Calculated properties

Task: estimate the mBJ result for BaNCTeCl in P2_1/m (+2.4% (100) biaxial strain) (remark: doubtful).
Answer: average electron effective mass 2.16 mₑ